Formula; Space group; Case; Method; Remark; Result
(10-10) Y₂Fe₃Si surface; P6₃/mmc; film 4.4 angstroms in thickness; HSE06; -; "electronic density of states near the Fermi level (within about 0.2 eV) 0.434 states/eV per atom; spin polarisation of the electronic states near the Fermi level -19.92 %"
Zn₂SSe; Pmc2₁; neutral Zn monovacancy (V(Zn)) (site 4 of 4), 32-atom supercell, elemental reference states; PET-OMat-S (machine-learned potential); -; defect formation energy 3.41 eV
(100) Tc₂P₃ surface; C2/m; film 5.1 angstroms in thickness; HSE06; doubtful: it includes the strain energy of another functional's geometry; surface energy per unit area 1.26 J m-2
Co₂AgAl₂; I4/mmm; -; PBEsol; -; magnetic moment per atom 0.46 μ_B/atom